r²SCAN on HSE06 geometries run on wurtzite GaN in P63mc, #186, F_i-Be_Ga complex, charge -1, spin 1/2, about Cs symmetry, nucleus: Ga with 4 N at 1.92 to 1.96 Å, 1.92 Å from the atom with the most spin, mean of 2 alike finished: e²qQ/h for ⁶⁹Ga = 19.9 MHz, spin density integrated over the atom's Voronoi cell = -0.005 electrons
PBEsol on HSE06 geometries run on beta-Ga2O3 in C2/m, #12, Ti_Ga-F_O complex, charge +1, spin 1/2, on the O site with 3 Ga at a mean 1.91 Å and the Ga site with 6 O at a mean 2.00 Å, about C1 symmetry, nucleus: Ga with 6 O at 1.93 to 2.09 Å, 3.03 Å from the atom with the most spin finished: e²qQ/h for ⁶⁹Ga = 7.92 MHz, spin density integrated over the atom's Voronoi cell = 0.015 electrons